| Compound | Symmetry | Functional | Enthalpy of formation [eV atom⁻¹] |
|---|---|---|---|
| CuBiO2 | Pma2 | SevenNet-0 (machine-learned potential) | -0.78 |
| RhCo | Pm-3m | DFT (PBEsol) | 0.22 |